Calculated properties

According to PET-OMAD-S (machine-learned potential), Al6W3Ta2 [Amm2, orthorhombic] (remark: doubtful: the cell and its end members may not have kept one structure) has an energy of mixing from Ta5Al6 and W5Al6 in the Cmmm structure of 1.005 meV/atom.